Calculated properties

| Crystal | Space group | Method | Magnitude of the valence-band spin splitting [meV] | Linear spin-splitting coefficient for holes [eV Å] | Magnitude of the conduction-band spin splitting [meV] | Coefficient α of the linear-in-k spin splitting in the conduction band [eV Å] |
|---|---|---|---|---|---|---|
| Na$_3$S$_2$Se$_2$Ta | Fmm2 | r2SCAN + SOC | 0.00 | 0.05 | 6 | 0.12 |
| C$_{18}$H$_{18}$Cl$_2$N$_2$ | P2$_1$/c | r2SCAN + SOC | 0.00 | 0.00 | 0.00 | 0.00 |